HLE17 predicts that BaB2SiS6 [P1] has a calculated bandgap energy of 3.74 eV.
PBEsol gives BaCdGaPd [R3m] (on the lattice of BaPdInGa) (remark: without LO-TO splitting) a top zone-centre optical mode of 180 1/cm.